Computed values

Formula	Case	Method	Energy of the transition state relative to the gas-phase reactant [eV]
Al(Me-amd)(C2H5)2* → Al(Me-amd)(C2H5)* + C2H5* on the Al/Co-terminated CoAl(110) surface	Me-amd: N,N'-dimethylacetamidinate	RPBE//rev-vdW-DF2	0.90